Computed values

At the PBEsol level, Mg2Eu (P6/mmm) shows a magnetic moment of 2.4 μB per atom.
According to HSE06+D3, S (C2/c) (at 1.5 gigapascals) has a longest distance from S to its first shell of neighbours of 2.132 Å and a change in volume of -13.70 %.